Within optB86b-vdW, Be4TeS3 [Pm, monoclinic] is found to have a theoretical smallest direct gap of 1.761 eV. Within DFT-r2SCAN, Mg5ZnO6 [P-6m2, hexagonal] is found to have a theoretical smallest direct gap of 3.484 eV. Within DFT-HSE06, RbAlSbH [R3m] is found to have a theoretical smallest direct gap of 2.483 eV. villiaumite (NaF) (under biaxial strain of +3% in the (111) plane, other dimensions fixed) was studied in r2SCAN+D3(BJ), where its theoretical smallest direct gap equals 6.939 eV. In experiments on unstrained NaF (Fm-3m), the band gap is 11.5 eV. Within B3PW91, CdHg3ZnSe5 [Imm2, orthorhombic] is found to have a theoretical smallest direct gap of 0.743 eV. B2Al4P3As3 [P3m1, trigonal] was studied in mBEEF, where its theoretical smallest direct gap equals 0.761 eV. Na4RaP2 [R-3m] (-1% uniaxial strain along [1-100]) was studied in N12-SX, where its theoretical smallest direct gap equals 1.420 eV, its E_strain equals 0.660 meV/atom and its applied uniaxial stress (σ > 0 for tension) equals -0.634 GPa. BaCaCu2P2 [P-3m1, trigonal] was studied in HISS (remark: doubtful), where its theoretical smallest direct gap equals 1.218 eV.